ωB97M-V//ωB97X-D3(BJ) gives the gas-phase dissociative ionization e⁻ + HfCp(OH) → HfCp + OH⁺ + 2 e⁻ (remark: not checked against measurements; spin-contaminated) a thermochemical threshold energy at 0 K of 18.73 eV.
optB88-vdW//rev-vdW-DF2 gives the Langmuir–Hinshelwood step cyclo[C(CHCH)CHCHCHCH](a) + O(a) → cyclo[C(CHC)CHCHCHCH](a) + OH(a) over Ni(111) (remark: the same calculation in rev-vdW-DF2 missed its lab check) an activation barrier from the separately adsorbed reactants of 1.33 eV.